DFT results

[SCAN+rVV10] Ca4Y3ScTe8 [R-3m], neutral Y_i, supercell size: 32 atoms: DOS near E_F (about ±0.4 eV) = 0.529 states/eV per atom